Simulation summary

formula & space group & method & hole effective mass along the c axis [m_e] & hole effective mass along a [m_e] & hole effective mass along the b axis [m_e] \\
\hline
orthorhombic Pt3V2S8 & Pbam & r²SCAN & 0.80 & 1.6 & 2.3 \\